DFT results

Compound, Space group, System, Functional, Density of electronic states g(E) within roughly 0.4 eV on either side of the Fermi level [states/eV per atom]
CaRu6P4, "P-6m2, no. 187", "neutral P vacancy defect (9-fold site), cell size N_atoms = 33", HSE12, 0.396